Ti4AlC2Se in P-6m2, hexagonal, on the lattice of Hf4AlC2Se
functional: GAM
electronic density of states near the Fermi level (within about 0.2 eV): 0.326 states/eV per atom

rutile vanadium(IV) oxide in P4_2/mnm, tetragonal, -2.25% uniaxial strain along [110]
functional: r2SCAN
electronic density of states near the Fermi level (within about 0.2 eV): 0.462 states/eV per atom
spin polarization ratio near the Fermi energy: 100 %
max. atomic spin moment m_s: 0.973 μ_B
strain energy E_s: 7.727 meV per atom
stress along the uniaxial loading direction (positive for tension): -11.54 GPa

IrNiCu2 in C2/m, monoclinic, +2% biaxial strain in the (100) plane
functional: HSE06
electronic density of states near the Fermi level (within about 0.2 eV): 0.383 states/eV per atom
mean Fermi velocity ⟨v_F⟩: 5.470 10⁵ m/s
strain energy E_s: 13.36 meV per atom
half-trace of the in-plane stress tensor (compression negative): 8.400 GPa

Sc5PSe4 in I4/m, +0.8% uniaxial strain along [100]
functional: r2SCAN
electronic density of states near the Fermi level (within about 0.2 eV): 0.465 states/eV per atom
strain energy E_s: 0.482 meV per atom
stress along the uniaxial loading direction (positive for tension): 1.032 GPa

NiAgRu3 in Cm, monoclinic
functional: PBEsol
electronic density of states near the Fermi level (within about 0.2 eV): 1.145 states/eV per atom

Re2VS4Se2 in P3m1, trigonal
functional: optB88-vdW
electronic density of states near the Fermi level (within about 0.2 eV): 0.746 states/eV per atom
spin polarization ratio near the Fermi energy: -13.76 %
max. atomic spin moment m_s: 0.907 μ_B

Hf6Al2C in Fm-3m, cubic
functional: PBEsol
electronic density of states near the Fermi level (within about 0.2 eV): 1.268 states/eV per atom

YPdSi in P63/mmc
functional: rev-vdW-DF2
electronic density of states near the Fermi level (within about 0.2 eV): 0.714 states/eV per atom